compound & case & theory & remark & result \\
\hline
ferroelectric orthorhombic HfO₂ & nearest-neighbor Ta_Hf–Hᵢ pair, charge -1, spin 1/2, about C1 symmetry, nucleus: O with 3 Hf at 2.08 to 2.45 Å, 1 H at 2.09 Å and 1 Ta at 2.20 Å, 2.2 Å from the atom with the most spin & PBEsol on HSE06 geometries & the electron may be partly the host's own & isotropic ¹⁷O hyperfine coupling a 0.66 MHz; axial ¹⁷O hyperfine coupling b (A∥ = a + 2b) -4.26 MHz; quadrupole coupling eQVzz/h of ¹⁷O -1.61 MHz; net spin on the atom (in its Voronoi cell) 0.045 electrons \\
α-Al₂O₃ & nearest-neighbor La_Al–Zr_Al pair, charge +2, spin 1/2, about C1 symmetry, nucleus: O with 4 Al at 1.83 to 1.97 Å, 2.73 Å from the atom with the most spin & r²SCAN on HSE06 geometries & in a test radical the isotropic part was over 25% off the all-electron value & isotropic ¹⁷O hyperfine coupling a -5.43 MHz; axial ¹⁷O hyperfine coupling b (A∥ = a + 2b) -5.72 MHz \\
m-ZrO₂ & nearest-neighbor C_O–Mg_Zr pair, charge -1, spin 1/2, on the O site with 3 Zr at a mean 2.09 Å, about C1 symmetry, nucleus: O with 4 Zr at 2.15 to 2.29 Å, 4.77 Å from the atom with the most spin & DD-PBE0 on HSE06 geometries & this charge is never the stable one & isotropic ¹⁷O hyperfine coupling a -4.25 MHz; axial ¹⁷O hyperfine coupling b (A∥ = a + 2b) -1.13 MHz; quadrupole coupling eQVzz/h of ¹⁷O -0.55 MHz; net spin on the atom (in its Voronoi cell) 0.007 electrons \\
monoclinic Ga₂O₃ & As_Ga, charge +1, spin 1/2, on the Ga site with 4 O at a mean 1.84 Å, about Cs symmetry, nucleus: O with 1 As at 1.92 Å and 3 Ga at 2.04 to 2.08 Å, 1.92 Å from the atom with the most spin & DD-PBE0 on HSE06 geometries & this charge is never the stable one & isotropic ¹⁷O hyperfine coupling a -176 MHz; axial ¹⁷O hyperfine coupling b (A∥ = a + 2b) -40.7 MHz; quadrupole coupling eQVzz/h of ¹⁷O -4.42 MHz; net spin on the atom (in its Voronoi cell) 0.240 electrons \\